Computed values

r²SCAN predicts that SnLi2Rb2O4 [C2/m, no. 12] has an energy of formation of -1.83 eV/atom.
MS-PBEl gives La2AlNiO6 [C2/m] (remark: doubtful: it includes the strain energy of another functional's geometry) an energy of formation of -2.72 eV/atom.
TPSS predicts that Mo3HfSe2Te6 [P3m1, no. 156] (remark: doubtful: it includes the strain energy of another functional's geometry) has an energy of formation of -0.45 eV/atom.
r²SCAN predicts that Ba4Si2SeS7 [P1] has an energy of formation of -1.89 eV/atom.
r2SCAN+rVV10 gives Ta2MoRh [P4/mmm] an energy of formation of -0.36 eV/atom.
MACE-MPA-0 (machine-learned potential) gives NbIrPb [F-43m] an energy of formation of -0.09 eV/atom.
vdW-DF2 gives ZnCdMgSe3 [P1, no. 1] an energy of formation of -0.93 eV/atom.
rSCAN gives In2AlGaS4 [I-42m] (remark: doubtful: it includes the strain energy of another functional's geometry) an energy of formation of -0.80 eV/atom.
GGA-PBEsol predicts that GaAl3PSb3 [Cm] has an energy of formation of -0.18 eV/atom.
PET-OMat-S (machine-learned potential) predicts that Bi2CeAg3 [P-3m1, no. 164] has an energy of formation of -0.19 eV/atom.
vdW-DF3-opt1 gives Au2SiS3 [Cc, no. 9] an energy of formation of -0.31 eV/atom.
rVV10 gives Ta3ZrGe4Te4 [I4mm, no. 107] an energy of formation of -0.26 eV/atom.